First-principles data

[r2SCAN] Ta4Mo, (100)-oriented film, ~11 Å thick ({210} of the parent cubic lattice), outermost Ta replaced by Nb: DOS near E_F (about ±0.2 eV) = 0.971 states/eV per atom
[HSE03] Ti2Au (space group I4/mmm): DOS near E_F (about ±0.2 eV) = 0.317 states/eV per atom, mean magnitude of the group velocity on the Fermi surface = 5.221 10⁵ m/s
[vdW-DF-C09] RuIrCu, (101)-oriented film, ~10 Å thick, outermost Cu replaced by Ag: DOS near E_F (about ±0.2 eV) = 0.968 states/eV per atom
[PBEsol] Ti2VMo2(0001) slab (space group R-3m), thickness t = 9.0 Å: DOS near E_F (about ±0.2 eV) = 1.197 states/eV per atom
[r2SCAN] Pd2AuSn4(10-11) slab (space group R-3m), thickness t = 7.5 Å: DOS near E_F (about ±0.2 eV) = 0.358 states/eV per atom
[WC] Hf2NbAl(010) slab (space group Cmcm), thickness t = 14.8 Å: DOS near E_F (about ±0.2 eV) = 1.069 states/eV per atom
[HISS] ZrPd2Al5, (100) film, about 10 Å thick (on the ordered crystal's own axes), with Cd for the outermost Al: DOS near E_F (about ±0.2 eV) = 0.373 states/eV per atom
[rev-vdW-DF2] Ti2Pt(100) slab (space group I4/mmm), thickness t = 7.8 Å: DOS near E_F (about ±0.2 eV) = 1.188 states/eV per atom
[HISS] Mg3Ga(11-20) slab (space group P-6m2), thickness t = 6.4 Å: DOS near E_F (about ±0.2 eV) = 0.330 states/eV per atom
[HSE06] Nb5In2 (space group C2/m): DOS near E_F (about ±0.2 eV) = 0.638 states/eV per atom
[r2SCAN] NbW(010) slab (space group Cmmm), thickness t = 6.8 Å: DOS near E_F (about ±0.2 eV) = 0.934 states/eV per atom
[PBEsol] Heusler TiCo2Sn(110) slab (space group Fm-3m), thickness t = 6.4 Å: DOS near E_F (about ±0.2 eV) = 0.660 states/eV per atom, maximum local spin moment = 0.319 Bohr magnetons
[r2SCAN] Nb4VMn5 (space group P4/mmm): DOS near E_F (about ±0.2 eV) = 0.283 states/eV per atom
[rVV10] Zr3S2Se3Te (space group Cm), ultrathin sheet, N = 2 layers: DOS near E_F (about ±0.2 eV) = 0.144 states/eV per atom
[r2SCAN] In5Ge (space group Cmmm): DOS near E_F (about ±0.2 eV) = 0.424 states/eV per atom
[EV93] BaAu2 (space group I4_1/amd): DOS near E_F (about ±0.2 eV) = 0.394 states/eV per atom
[r2SCAN] Cu2NiAsS4(100) slab (space group I-42m), thickness t = 13.0 Å: DOS near E_F (about ±0.2 eV) = 0.482 states/eV per atom
[HSEsol+SOC] Ca3Pd4Bi2(110) slab (space group C2/m), thickness t = 8.4 Å: DOS near E_F (about ±0.2 eV) = 0.342 states/eV per atom
[LDA] Ti3Al (space group I4/mmm): DOS near E_F (about ±0.2 eV) = 1.079 states/eV per atom, mean magnitude of the group velocity on the Fermi surface = 2.127 10⁵ m/s
[MS-B86bl] CaScTaIr2(100) slab (space group I-4m2), thickness t = 8.7 Å: DOS near E_F (about ±0.2 eV) = 0.842 states/eV per atom
[PBEsol] NbGeAs (space group P4/nmm), (100) surface, 10.7 Å film: DOS near E_F (about ±0.2 eV) = 0.556 states/eV per atom
[PBEsol] AuCu3(110) slab (space group Pmmm), thickness t = 4.3 Å (remark: doubtful): DOS near E_F (about ±0.2 eV) = 0.411 states/eV per atom
[mBEEF] NbCu2 (space group P6/mmm), (11-20) surface, 4.2 Å film: DOS near E_F (about ±0.2 eV) = 1.153 states/eV per atom
[MS-B86bl] TiAl (space group I41/amd), (001) surface, 13.1 Å film: DOS near E_F (about ±0.2 eV) = 0.710 states/eV per atom
[LDA] MgZr6Bi2(10-10) slab (space group P-62m), thickness t = 20.2 Å: DOS near E_F (about ±0.2 eV) = 0.912 states/eV per atom
[r2SCAN] TaMo(110) slab (space group P4mm), thickness t = 6.8 Å: DOS near E_F (about ±0.2 eV) = 1.087 states/eV per atom
[PBEsol] VPd2, (100) film, about 12 Å thick, with Ni for the outermost Pd: DOS near E_F (about ±0.2 eV) = 1.018 states/eV per atom
[r2SCAN] MnRuCoSn (space group F-43m): DOS near E_F (about ±0.2 eV) = 0.671 states/eV per atom, mean magnitude of the group velocity on the Fermi surface = 2.410 10⁵ m/s, electron spin polarization in an energy window around E_F = 23.68 %, modulus of rigidity (Hill average) = 83.15 GPa, E_VRH = 214.1 GPa, elastic stiffness c11 = 239.8 GPa
[r2SCAN] Pd3Ag4 (space group Immm), (100) surface, 7.0 Å film: DOS near E_F (about ±0.2 eV) = 0.385 states/eV per atom
[HSE12] RhInBi(110) slab (space group F-43m), thickness t = 20.5 Å: DOS near E_F (about ±0.2 eV) = 0.345 states/eV per atom
[PBEsol] TiHf2NbO8(010) slab (space group Cmmm), thickness t = 10.2 Å: DOS near E_F (about ±0.2 eV) = 0.313 states/eV per atom, electron spin polarization in an energy window around E_F = 25.33 %, maximum local spin moment = 0.346 Bohr magnetons
[r2SCAN] CoAu5, (101)-oriented film, ~11 Å thick ({331} of the parent cubic lattice), outermost Au replaced by Ag: DOS near E_F (about ±0.2 eV) = 0.433 states/eV per atom, electron spin polarization in an energy window around E_F = -25.69 %, maximum local spin moment = 2.172 Bohr magnetons